Within rev-vdW-DF2, Rh(EtCp)(CO)2 adsorbed on Rh(111) is found to have a shortest bond from adsorbate Rh to surface Rh of 2.64 Å, a closest C(ads)–Rh(surf) contact of 1.93 Å, a length of the longest C-C bond within the adsorbed species of 1.53 Å, a d_max(Rh-C) within the adsorbate of 2.31 Å and an intra-adsorbate C–O bond length of 1.18 Å.